Computed values

optB88-vdW//rev-vdW-DF2 gives the reaction Ti(NH2)(Cp)* → Ti(NH2)* + (Cp)* on N/Ti-terminated TiN(100) (remark: the same calculation in rev-vdW-DF2 missed its lab check) an activation barrier from the adsorbed reactant of 2.08 eV.

r2SCAN on HSE06 geometries predicts that substitutional zinc paired with substitutional zinc in diamond cubic Si (charge +1, spin 1/2, about C2h symmetry, nucleus: Si with 4 Si at 2.33 to 2.36 Å, 3.81 Å from the atom with the most spin, mean of 4 alike) (remark: probably depends on the cell's size; sensitive to the k-mesh; the isotropic part lacks core polarization) has an isotropic ²⁹Si hyperfine coupling a of -1.19 MHz and an axial ²⁹Si hyperfine coupling b (A∥ = a + 2b) of -1.83 MHz.

scalar-relativistic CCSD(T) gives a two-atom system of uncharged He and Rh in free space (lowest-energy state found, with respect to the isolated atoms) (remark: not checked against measurements) an interaction energy (0.7 Å apart) of 65.68 eV, an interaction energy (0.8 Å apart) of 39.35 eV, an interaction energy (0.9 Å apart) of 23.80 eV, an interaction energy (1 Å apart) of 14.31 eV, an interaction energy (1.1 Å apart) of 8.502 eV and an interaction energy (1.2 Å apart) of 5.003 eV.

hybrid DFT (HSE06) gives P on Te's site in free-standing monolayer 2H-WTe2 (remark: not checked against measurements) a formation energy when neutral (from black P and solid Te) of 0.56 eV.

r2SCAN+rVV10 with HSE06 band edges gives an interstitial tungsten atom in ordered InAs$_{0.25}$P$_{0.75}$ (space group P$\bar{4}$3m, No. 215) (ordered alloy) (remark: a lower state may be missing; a charge may not be stable; a further charge may be stable) a highest stable charge of 4 e.

r2SCAN+rVV10 gives scandium-doped Hf$_{0.5}$Zr$_{0.5}$O$_2$, monoclinic P21/c polymorph, 6.25% cation-site substitution, 1.56% of O sites vacant as compensation (epitaxially strained to the (001) plane of the polar phase at -1% biaxial strain, in its own lowest-energy orientation, single Hf$_{15}$Zr$_{15}$Sc$_2$O$_{63}$ SQS) (remark: not checked against measurements) a shortest edge of the pseudocubic cell of 4.990 Å, a middle edge of the pseudocubic cell of 5.189 Å and a longest edge of the pseudocubic cell of 5.311 Å.

r2SCAN+rVV10 gives F2 adsorbed on β-Si3N4(0001) with 6.0 F and 6.0 NH per nm² (coverage 0.67 per nm², intact) (remark: not checked against measurements; at best metastable, as a reacted form is lower in r2SCAN+rVV10) an adsorption energy (negative if bound) of -0.21 eV.

r2SCAN+rVV10 predicts that a loss peak (mostly the O-H stretch of OH bonded to Ge) in the infrared difference spectrum (after less before, reacting groups only, field normal to the surface, 20 cm-1 line width) of the step O-H* + MoO2Cl2 → O-MoO2Cl* + HCl on Ge(100)-(2×1), with one OH and one H on each dimer, and every OH on the same side of the row (1.3 nm² cell) (remark: the product may have lower forms) has a harmonic wavenumber of 3754 cm-1.

rev-vdW-DF2 predicts that SiCl$_3$I* -> SiCl$_3$* + I* on PtSi(011) with Si termination, in the b < a < c setting (remark: this method missed its lab check) has an activation barrier from the adsorbed reactant of 0.41 eV and an energy of the transition state relative to the gas-phase reactant of -0.07 eV.

LAK on r2SCAN geometries predicts that an In atom (bonded to 6 O; to 5 O without the defect; 2.68 Å from the defect) at interstitial H (charge -1; as a hydroxyl; nearest metals Zn at 2.5 Å, Zn at 2.6 Å, In at 2.7 Å, Ga at 3.0 Å and Zn at 3.0 Å) in amorphous multicomponent oxide with In, Ga and Zn cations in a mole ratio of 1:3:6 (remark: such values missed their lab check, which had only other elements; a learned potential made the glass; it may ionize in a larger cell; metals trap two of the electrons, and in HSE06 such forms are almost never as stable as charge +1; includes a lasting rearrangement of the glass) has a quadrupole coupling C_Q of ¹¹⁵In of -198 MHz.

DFT (r2SCAN) gives dissolved Mo in Rh (space group Fm-3m) (remark: this method missed its lab check on differences between solutes; this route is in doubt) an equilibrium activation energy of diffusion by vacancies, from its most stable site of 3.94 eV.

RPBE on r2SCAN geometries predicts that substitutional Ni solute on the Mo site at a coherent (112) twin boundary in Mo (space group Im$\bar{3}$m, No. 229) (remark: not checked against measurements) has a segregation energy (on the site nearest the fault plane, negative if bound) of -0.204 eV and a segregation energy (on the lowest site near the fault, negative if bound) of -0.434 eV.

harmonic transition-state theory on r2SCAN+rVV10//rev-vdW-DF2 gives the conversion of surface-bound AlH(N(CH$_3$)$_3$) to surface-bound Al(N(CH$_3$)$_3$) plus one H adatom on the aluminum/iridium-terminated (110) face of IrAl (remark: the same calculation in rev-vdW-DF2 missed its lab check on barriers) a log10 of the backward rate constant in s⁻¹ (300 °C, per site at unit coverages) of 9.6.

RPBE on rescaled rev-vdW-DF2 geometries predicts that Ta in place of one W atom 4.4 Å below the W(110) surface (remark: the same calculation in rev-vdW-DF2 missed its lab check on pure metals) has a substitution energy (Ta taken from solid Ta, W returned to solid W) of -0.48 eV.

B2GP-PLYP-D3(BJ)//ωB97X-D3(BJ) gives the gas-phase electron-impact dissociative ionization SnOBr$_2$ + e⁻ → SnOBr⁺ (rearranged) + Br + 2e⁻ (remark: not checked against measurements) a thermochemical threshold energy at 0 K of 10.67 eV.

PBEsol on r2SCAN+rVV10 geometries predicts that a substrate-free HfO$_2$ film 6 cation layers thick, cut parallel to the (100) plane of the non-polar Pbcn crystal (indexing cell 4.9 Å × 5.7 Å × 5.2 Å, H$_2$O uptake of 2 per 30 Å² per side) (remark: not checked against measurements; sensitive to the arrangement of H) has a magnitude of the difference between its faces' vacuum levels of 0.00 eV.

BEEF-vdW on rescaled rev-vdW-DF2 geometries gives Al_Si in tetragonal MoSi$_2$(110) (Mo/Si termination, site depth 2.3 Å) (remark: the same calculation in rev-vdW-DF2 missed its lab check on pure metals) a substitution energy (Al taken from solid Al, Si returned to solid Si) of 0.22 eV and a segregation energy (from the like site 4.5 Å deep, negative if this site is favored) of 0.05 eV.

DFT (PBEsol) predicts that the step running along the [1$\bar{1}$0] direction on the (110) facet of RuAl (space group Pm$\bar{3}$m, No. 221) (stepped (4 4 $\bar{1}$) surface, 11.9 Å terraces separated by unreconstructed monolayer-high steps, edge termination favored by PBEsol at the middle of the chemical potential range, least coordinated site Al with 7 neighbors, 0.5 Al atoms per period above the bulk-plus-terrace count, evaluated for the Ru atom having 11 neighbors in a 3.09 Å radius) has an outward displacement from the bulk site (normal to the vicinal surface) of 0.05 Å, a mean change in its bond lengths from the bulk of 0.3 % and a centre of its occupied d states (relative to the Fermi level) of -1.92 eV.

PBE0-D3(BJ) on r2SCAN+rVV10 geometries gives one Cl2 molecule in organosilicate glass (SiCOH) with one methyl group to three Si (modelled as Si30C10O55H30) (at one cell's bottleneck, centred 1.67 Å from the nearest atom of the undisturbed glass, closest contact Cl to H 2.56 Å) (remark: not checked against measurements; the glass is a bond-switching model; the top is approximate, as no saddle converged) a barrier to permeation (highest point of the easiest path through the glass, relative to the free gas) of -0.08 eV and a barrier to diffusion (highest point of the easiest path through the glass, relative to the lowest site) of 0.38 eV.

LAK on r2SCAN geometries predicts that an O atom (bonded to 3 In and 1 Zn; 3.53 Å from the defect) at an O vacancy (charge 0; the missing O was bonded to 1 In and 2 Ga; nearest metals Ga at 1.6 Å, Ga at 1.8 Å, In at 2.3 Å, Zn at 2.9 Å and Zn at 3.0 Å) in InGaZnO$_4$ in the amorphous state (remark: such values missed their lab check; a learned potential made the glass) has a quadrupole coupling C_Q of ¹⁷O of -2.46 MHz.

hybrid DFT (HSE06) gives a Si dangling bond with two Si back bonds and one O back bond near the Si(001)/SiO$_2$ interface after F addition (at a depth of 1.3 Å in the Si from interface 1) (remark: one site in one model; the site was built around H, so may be tight; a lower structure may be missing; not checked against measurements) a binding energy (positive if bound) relative to interstitial F 7.0 Å into the Si (Fermi level at the VBM of Si) of 2.75 eV, a binding energy (positive if bound) relative to interstitial F 7.0 Å into the Si (Fermi level at mid-gap of Si) of 3.59 eV and a binding energy (positive if bound) relative to interstitial F 7.0 Å into the Si (Fermi level at the CBM of Si) of 3.58 eV.

DFT (PBEsol) predicts that Ti on Cu's site at the 1/2⟨110⟩ 60° dislocation in Cu (space group Fm-3m) (Burgers vector 1/2⟨110⟩, line along ⟨110⟩, glide plane (111), one defect per 7.6 Å of line) has a distance from Ti to its nearest atom (in the bulk) of 2.54 Å and a Löwdin charge of Ti (in the bulk) of -0.13 e.

DFT (r2SCAN) gives diamond-structure Si (Fd-3m) in which Sb replaces 0.781% of the atoms (N_Sb = 3.9×10²⁰ cm⁻³) (ordered doping, neutral -43m-symmetry centers, lattice parameters constrained to those of the undoped r2SCAN crystal) (remark: not checked against measurements) a mean nearest-neighbor distance of Sb of 2.560 Å, a displacement of Sb from the lattice site of 0.00 Å and a mean nearest-neighbor distance of the replaced atom in the undoped host of 2.357 Å.

hybrid DFT (HSE06) gives Re_W in freestanding 1L WSe$_2$ (2H phase, biaxial strain ε = +2%) a most stable charge with Fermi level in mid gap of 1 e, a highest stable charge of 1 e and a lowest stable charge of 0.00 e.

rev-vdW-DF2 on r2SCAN+rVV10 geometries gives one Mg atom on free-standing pristine monolayer 1T-HfSe2 (remark: not checked against measurements; may not be converged) a barrier to pass through the sheet from where it lands of 2.76 eV.

transition-state theory on rev-vdW-DF2//r2SCAN+rVV10 gives the reaction IiPr → C9H15N2* + H* (by C-H scission; IiPr = 1,3-diisopropylimidazol-2-ylidene) on clean (0001) facet of Ru (1.01 nm² surface unit cell, gas-phase pressure of 10 Pa) (remark: this method missed its lab check on sticking probabilities; assumes that the H is carried off; crowded by its periodic images) a log10 of the net rate per site in s⁻¹, ignoring competing reactions (150 °C) of 4.3, a log10 of the net rate per site in s⁻¹, ignoring competing reactions (250 °C) of 4.3, a log10 of the net rate per site in s⁻¹, ignoring competing reactions (350 °C) of 4.2 and a log10 of the net rate per site in s⁻¹, ignoring competing reactions (450 °C) of 4.2.

DFT (r2SCAN) predicts that cobalt substituting for aluminum in NiAl (space group Pm$\bar{3}$m, No. 221) (remark: not checked against measurements) has a solution energy (against bulk Co and bulk Al) of 1.52 eV.

DD-PBE0 on HSE06 geometries gives B on Si's site next to C on O's site in α-quartz SiO2 (space group P3221) (charge 0, spin 1/2, about C1 symmetry, nucleus: O with 2 Si at 1.61 to 1.62 Å, 2.79 Å from the atom with the most spin) an isotropic ¹⁷O hyperfine coupling a of -5.77 MHz, an axial ¹⁷O hyperfine coupling b (A∥ = a + 2b) of -2.49 MHz, a quadrupole coupling eQVzz/h of ¹⁷O of -4.82 MHz and a net spin on the atom (in its Voronoi cell) of 0.014 electrons.

harmonic transition-state theory on RPBE//rev-vdW-DF2 gives the surface reaction CH$_3$C_ads → CH$_3$_ads + C$_{ads}$ at the Co/Si-terminated (100) surface of CoSi (remark: the surface itself rearranges) a log10 of the backward rate constant in s⁻¹ (300 °C, per site at unit coverages) of 4.0.

rev-vdW-DF2 gives an ordered monolayer of the carboxylic acid C13H23F3O2 (R-COOH → RCOO* + H*, R = 12,12,12-trifluorododecyl, H* on a surface anion) on clean alpha-Al$_2$O$_3$ (0001) (remark: this kind of calculation missed its lab check; at one density or more, includes a rearrangement of the surface; at one density or more, a surface atom has sunk, which raises the work function, and another form may be as low) a packing density with the lowest energy per molecule (out of 2.56, 3.41 and 3.83) of 3.83 molecules/nm².

HSE06 on r2SCAN geometries gives an O atom (bonded to 4 In; 2.87 Å from the defect) at interstitial H (charge -1; as H on metal; nearest metals In at 1.8 Å, In at 2.1 Å, In at 2.9 Å, In at 2.9 Å and In at 3.2 Å) in amorphous multicomponent oxide with In, Ga and Zn cations in a mole ratio of 10:1:1 (remark: such values missed their lab check; a learned potential made the glass; usually not the lowest form at this charge) a quadrupole coupling C_Q of ¹⁷O of -1.81 MHz.

r2SCAN + Boltzmann transport with a constant mean free path gives beta-V$_2$H (space group C2/m, No. 12) (r2SCAN-optimized geometry with lattice parameters b < a < c) (remark: this method missed its lab check; the lattice has imaginary phonons at 295 K in one or more functionals) an apparent carrier density from the size of the mean Hall coefficient at 295 K of 4.05 ×10²² cm⁻³ and a Hall mobility at 295 K per nm of mean free path of 2.22 cm²/(V s).